Simulation summary

[PBEsol] In7P3As3Sb [Imm2], sheared by +2.25% between the [100] and [001] axes: energy relative to the unstrained structure = 1.544 meV atom⁻¹, tangential stress = 0.792 GPa
[r²SCAN] Cu2CoI4 [Fmm2], (001) plane strained biaxially by +2.25%: maximum spin magnetic moment on a single atom = 2.400 μB, energy relative to the unstrained structure = 2.598 meV atom⁻¹, ⟨σ_∥⟩ (tension positive) = 0.613 GPa